Formula & System & Method & Remark & Quadrupolar coupling constant of ⁹¹Zr [MHz] & η$_{EFG}$ \\
\hline
monoclinic ZrO$_2$ & substitutional Co on the Zr site, charge -1, spin 2, about C1 symmetry, nucleus: Zr with 7 O at 2.05 to 2.29 Å, 3.82 Å from the atom with the most spin & HSE06 & not checked against measurements & -26.4 & 0.49 \\